- bare Si(100), with buckled dimers (p(2×2)), reaction SiCl4 → SiCl3* + Cl* (dissociative adsorption), 1.18 nm² cell: transition-state theory on r2SCAN+rVV10 (remark: this method missed its lab check on barriers) log10 k for the surface reaction of the adsorbed reactant (k in s⁻¹, 300 °C) 10.1, log10 k for the surface reaction of the adsorbed reactant (k in s⁻¹, 400 °C) 10.4
- α-cristobalite SiO2(101) with 4.9 NH2 per nm², etch step (*O)3Si(NH2) + HF(g) + NH3(g) → (*O)2SiF(NH2) + *OH + NH3(g) (HF breaking the Si-O back bond, with NH3 as the proton's relay), simulation cell of 1.63 nm²: transition-state theory on HSE06-D3(BJ)//r2SCAN+rVV10 (remark: r2SCAN+rVV10 missed its lab check on barriers; the products lie above the transition state; the surface is metastable, as it has a lower form) log₁₀ of the surface reaction rate constant k (s⁻¹) from the adsorbed state at 25 °C -7.3, log₁₀ of the surface reaction rate constant k (s⁻¹) from the adsorbed state at 250 °C 0.8, log₁₀ of the surface reaction rate constant k (s⁻¹) from the adsorbed state at 600 °C 5.1
- (001)-(2×1) surface of Si<sub>0.5</sub>Ge<sub>0.5</sub> strained to silicon (−2.0%), hydrogen-terminated away from the reaction site, reaction Cl* + H* → HCl(g) (recombinative desorption) at the two atoms of one dimer (Ge-Cl and Ge-H), A = 2.36 nm² per surface cell: transition-state theory on rev-vdW-DF2//r2SCAN+rVV10 (remark: r2SCAN+rVV10 missed its lab check on barriers; one random arrangement of the alloy; the products lie above the transition state) log10[k(400 °C)/s⁻¹] 2.1, log10[k(600 °C)/s⁻¹] 4.6, log10[k(800 °C)/s⁻¹] 6.2, log10[k(1000 °C)/s⁻¹] 7.4